DFT results

Task: estimate the HSE06 on r²SCAN+rVV10 geometries result for a free-standing (100) slab of antipolar orthorhombic (Pbca) HfO2 with 6 cation layers (planes indexed in a 10.0 × 5.2 × 5.0 Å lattice, strained by +3% along both in-plane axes, bare surfaces) (remark: not checked against measurements; it may have no barrier to the lower form; only metastable; the k-mesh can miss a band edge).
Answer: electron affinity (from the bulk band edge, mean of both faces) 3.01 eV

Q: What does PBEsol + non-self-consistent spin-orbit coupling give for a free-standing 1.11 nm thick (110) film of cubic Pt [Fm-3m, No. 225] (8-monolayer film, J ∥ [001], 300 K) (remark: not checked against measurements)?
A: The ballistic conductance per width is 12.9 G₀/nm, the ballistic conductance per cross-sectional area is 0.901 ×10¹⁵ S/m², the ratio to the bulk's ballistic conductance per area is 0.512 and the ratio to the bulk's conductivity (at the same constant relaxation time) is 0.263.

Task: estimate the r²SCAN+rVV10 result for an O atom (bonded to C, and to Rh of the surface) of intact adsorbed EtCOOH on adsorbate-free Rh(111) (θ = 1.01 nm⁻²).
Answer: bond length O-C 1.23 Å, bond length O-Rh (to the surface) 2.11 Å and height above the adsorbate-free surface's top heavy atom 2.2 Å

Q: What does transition-state theory on rev-vdW-DF2//r²SCAN+rVV10 give for the reaction O-[C3H7Cl2Si]* + MoO2Cl2 → O-MoOCl2(O[C3H7Cl2Si])* at a full inhibitor layer of trichloro(propyl)silane (bound by Si(nPr)Cl3 + H* → SiC3H7Cl2* + HCl; 2.7 per nm²), less one molecule per cell, on amorphous Al2O3 with 7.2 OH/nm² (10 Pa gas pressure, 1.11 nm² cell) (remark: not checked against measurements; from a constrained structure, not a true saddle; one patch of a glass that a learned potential made; the product can fall back, so it assumes a further step that takes 1 s; the slab has a lower form; with estimated vibrations)?
A: The log10 of the net rate per site in s⁻¹, ignoring competing reactions (250 °C) is -7.3, the log10 of the net rate per site in s⁻¹, ignoring competing reactions (400 °C) is -8.9 and the log10 of the net rate per site in s⁻¹, ignoring competing reactions (550 °C) is -9.9.